{"compound": "Si3Ge (P-4m2) at a substitutional Te doping level of 1.5×10²¹/cm³ (12.5% of Ge positions)", "system": "ordered alloy, neutral dopants in a periodic supercell, undoped r2SCAN lattice parameters, without SOC", "method": "LAK on r2SCAN geometries", "remark": "not checked against measurements; the mass is rough, as the band is strongly mixed", "folding-corrected band slope dE/dk at the Fermi surface relative to the undoped band's": 0.92}